Calculated properties

With evGW0@r2SCAN, we obtain for Ca2Ga2O5 in Ima2, #46 a calculated band gap of 4.5 eV.
Calculations on AgPt6Zr in Cmmm, #65 (atomic ordering with Cmmm symmetry) with r²SCAN yield a calculated band gap of 0.0 eV.
With HSE06+D3, we obtain for GeSSe3Sn in P21/m, #11 ((100) plane strained biaxially by +1.5%) a calculated band gap of 1.1 eV.
With r²SCAN, we obtain for Mg2WMo in P4mm a calculated band gap of 0.0 eV.
Calculations on Ba2SrSn2O7 in I4/mmm (at 5 GPa) with PBEsol yield a calculated band gap of 2.5 eV.
Calculations on CCdHf2Mn in P4/mmm, #123 with GAM yield a calculated band gap of 0.0 eV.
With HSE06, we obtain for CdHg3STe3 in Pmm2 (on the lattice of ZnHg3STe3) a calculated band gap of 0.3 eV.
Calculations on AsCa4La4Sb3 in Amm2, #38 with PBEsol yield a calculated band gap of 0.0 eV.
With PBEsol, we obtain for BaCl3Rb in P4/mbm, #127 a calculated band gap of 4.5 eV.
Experimentally, unstrained SiO2 (quartz, P3121) has a band gap of 9.0 eV (approximate). Calculations on beta-tridymite silicon(IV) oxide (applied [1-100]–[0001] shear of +2.4%) with HSE06 yield a calculated band gap of 7.2 eV.
With PBEsol+DMFT, we obtain for CoGeV in Pnma, #62 ((100) plane strained biaxially by -1%) a calculated band gap of 0.0 eV.
With v2-sregTM, we obtain for Mn4MoTi in F-43m, #216 ((001) plane strained biaxially by -1.6%) a calculated band gap of 0.0 eV.
With PBEsol, we obtain for Mo3Ta4 in R3m, #160 a calculated band gap of 0.0 eV.
With HSE06, we obtain for BaCu4Sr2 in Immm, #71 (in the unit cell of BaSr2Ag4) a calculated band gap of 0.0 eV.
Calculations on CdLiPS4 in I-4, #82 with TPSS yield a calculated band gap of 3.2 eV.
Calculations on CH7P7O4 in Pc, #7 with HSEsol yield a calculated band gap of 2.0 eV.
Calculations on C4Nb2TaTi in P2/m, #10 (applied [100]–[010] shear of +3.6%) with TM yield a calculated band gap of 0.0 eV.
Calculations on ZrFe4Al8 in I4/mmm (at 5 GPa) with r2SCAN+rVV10 yield a calculated band gap of 0.0 eV.
With LDA, we obtain for Fe2Si in P-3m1 (-1% biaxial strain in the (0001) plane) a calculated band gap of 0.0 eV.
With PBEsol, we obtain for Ag3Co3W2 in Amm2, #38 (at 7.5 GPa) a calculated band gap of 0.0 eV.
Calculations on Cd2MgS6Zn3 in P3m1, #156 ((11-20)-plane biaxial strain: +2%, cell clamped out of plane) with SCAN0 yield a calculated band gap of 3.3 eV.
With HSE06+D3, we obtain for C6H16O14 in P-1 (at 8 GPa) a calculated band gap of 7.4 eV.
With PBEsol, we obtain for MgMnNb6 in Pm-3, #200 (in the unit cell of Nb6MnAl) a calculated band gap of 0.0 eV.
With r²SCAN, we obtain for PdFe8Pt3 in P2/m a calculated band gap of 0.0 eV.